Calculated properties

When Sr24MgIr7O48 (space group P-1) is calculated with HSE06, the E_form is -2.05 eV atom⁻¹. When Ga2Co5Sm2(01-18) (space group No. 166) is calculated with r2SCAN, the surface energy per unit area is 1.60 J/m². When In3CuSb2Te2 (space group No. 115) is calculated with PBEsol, the weighted surface energy of the Wulff shape is 0.40 J/m², the proportion of the equilibrium particle surface occupied by the dominant facet type is 32 %, the flatness of the equilibrium crystal shape is 1.37, the equilibrium crystal shape (ECS) elongation is 1, the ECS sphericity is 0.92 and the formation energy of a 5 nm nanoparticle is -0.034 eV atom⁻¹. We ran r2SCAN on a neutral vacancy on the Sc sublattice (VSc) in Sc2SiSe (space group No. 63) and found that its total magnetic moment difference (cell with one vacancy minus perfect cell) is 0.00 μ_B. When Fe4Tc(001) (space group No. 69) is calculated with r2SCAN, the work function Φ is 4.65 eV. When MgTe (space group No. 216) is calculated with r2SCAN+rVV10, the (001) surface energy (lowest-energy termination) is 0.648 J/m². We ran r2SCAN on Zr5MnBa24O36 (space group No. 147) and found that its E_form is -3.03 eV atom⁻¹. We ran HSE06 on Ga3O3N (space group No. 166) and found that its calculated lowest direct bandgap is 3.43 eV and its calculated Eg (with SOC) is 3.42 eV. We ran r2SCAN+rVV10 on HfNiTe2 (space group No. 64) (remark: another defect is cheaper) and found that its formation energy of the most stable exchange antisite pair is 2.40 eV. We ran derived from a search for surface states (r2SCAN) on SnTa2O6 (space group C2/c) and found that its bulk bandgap retention at the surface with a semilocal functional is 100 %. When the (100) surface of ZrTa2B4 (space group Immm) is calculated with r2SCAN, the work function Φ is 4.01 eV. When Nb2Zn17 (space group R-3m) is calculated with r2SCAN, the cell volume per atom is 14.3 Å^3/atom.